alpha-K2Te2 / HSE06 / computed minimum direct energy gap: 1.70 eV
La2 Sn1 Sr1 [P4/mmm] / r2SCAN / average volume per atom: 34.1 A^3/atom
Th2Sn2N2S3 [R-3m] / a calculation of effective masses (r²SCAN on HSE06's structure, without spin-orbit coupling) / direction-averaged hole mass: 0.38 m₀ / m*_DOS,e: 2.05 m₀ / electron effective mass in the lightest direction: 0.68 m₀ / largest principal value of the conduction-band effective mass tensor: 2.08 m₀ / energy separation to the next conduction band at the CBM: 0.69 eV / r2SCAN DOS effective mass of holes: 0.36 m₀
Ca1 Mg2 Pd1 [Cmcm] / r2SCAN / flat-surface solar absorptance: 24 % / Q_LSP (−ε′/ε″) at 532 nm: 1.41 / reflectivity R(λ = 532 nm): 71 % / visible light transmittance of a film 10 nm thick: 47 % / polarization contrast in reflectance at 532 nm: 10 points
Al1 Ga1 Nb2 Pt2 [P-4m2] / HSE06 / computed minimum direct energy gap: 0.74 eV / crystal density: 10.25 g/cm^3 / energy relative to the most stable decomposition products: 39 meV/atom
NaRhF4 [Cmmm] / r2SCAN / magnetic moment: 0.00 μ_B/atom
Cs2O [P-31m] / r²SCAN+rVV10 / crystal density: 4.88 g/cm^3 / energy relative to the most stable decomposition products: 87 meV/atom / cohesive energy (E_coh): 2.58 eV/atom; vs measured: Cs2O (R-3m): cohesive energy = 2.47 eV per atom (atomization enthalpy at 298 K, from measured heats, thermochemical cycle); Cs2O (hexagonal, R-3m): density = 4.65 g/cm³ (298 K)
Al1 Ba1 Sn1 [P-6m2] / r2SCAN / formation energy: -0.56 eV/atom
B2 Be4 C1 [P-3m1] / r2SCAN / crystal density: 2.40 g/cm^3 / energy relative to the most stable decomposition products: 163 meV/atom / cohesive energy (E_coh): 5.03 eV/atom / density of states at the Fermi level: 0.04 per eV per atom
Hg1 I6 La1 Na1 [P3] / PBE / computed energy band gap: 1.80 eV
As4 Nb5 Pd4 [I4/m] / r2SCAN / energy width of the hyperbolic regime: 0.00 eV / CIELAB chroma: 1 / CIE 1976 lightness (L*): 76 / a* (redness/greenness): -1 / CIELAB yellow-blue coordinate b*: 1 / lowest plasma energy ħω_p over all polarisations: 2.31 eV
KMoO3F [P21/m] / DD-r²SCANH with spin-orbit coupling / smallest vertical gap relative to the band gap Eg, both from DD-r2SCANH: 0.05 eV